First-principles data

Crystal; Symmetry; Theory; Result
In2Mo15Se19; R-3c; r²SCAN; DOS-weighted average of E − E_F over occupied Se 4p states -3.17 eV
Ce2Tc2Ge2C; C2/m, No. 12; r²SCAN; "DOS-weighted average of E − E_F over occupied Ge 4s states -8.86 eV; 4p orbital population per Ge atom (occupied states) 2.8; DOS-weighted average of E − E_F over occupied Ge 4p states -2.84 eV; 2p orbital population per C atom (occupied states) 3.0; DOS-weighted average of E − E_F over occupied C 2p states -3.79 eV"
Ba4SrLa3Te8; R-3m, No. 166; r²SCAN+rVV10; "DOS-weighted average of E − E_F over occupied Te 5s states -11.88 eV; 5p orbital population per Te atom (occupied states) 5.0; DOS-weighted average of E − E_F over occupied Te 5p states -3.58 eV"
YScCu2As4; P4mm, No. 99; r²SCAN; "DOS-weighted average of E − E_F over occupied As 4s states -11.15 eV; 4p orbital population per As atom (occupied states) 3.8; DOS-weighted average of E − E_F over occupied As 4p states -3.42 eV"